tetragonal NbSi2C3 (I-4m2) by MS-B86bl → density of states within about 0.2 eV of the Fermi level 0.446 states/eV per atom
Mo3Si4 (I4/mmm) by DFT (PBEsol) → density of states within about 0.2 eV of the Fermi level 0.246 states/eV per atom